## AcSiH (Cmcm)
DFT (r2SCAN) results
formation energy per atom: -0.7 eV atom⁻¹

## LiCdBSe₃ (Cc)
an optimally tuned hybrid (PBE-based, with a spin-orbit correction) results
theoretical direct–fundamental bandgap difference (optimally tuned hybrid functional): 0.11 eV

## AcWN₃ (R3c)
DFT (r2SCAN) results
crystal density: 11.07 g/cm^3
cohesive energy: 6.37 eV atom⁻¹

## Li2NbAgB4 (P-6m2)
linear response in PBEsol results
electron-phonon coupling constant: 0.26

## Lu5BCF (P-3m1)
DFT (r2SCAN) results
crystal density: 9.82 g/cm^3
cohesive energy: 5.56 eV atom⁻¹
Fermi-level density of states: 0.402 per eV per atom

## ScBe₂C₂ (P3̄m1)
phonons alone in r²SCAN, at 300 K results
electron mean free path λ at 300 K (r2SCAN): 9.7 nm

## AgZn₂GaTe₄ (I4̄)
DD-r²SCANH with spin-orbit coupling results
DD-r2SCANH minimum direct gap minus fundamental gap: 0.00 eV

## InSnSeCl (Cmcm)
vdW-DF3-opt2 results
crystal density: 5.17 g/cm^3
formation energy ΔEcp relative to the most competing phases: 24 meV per atom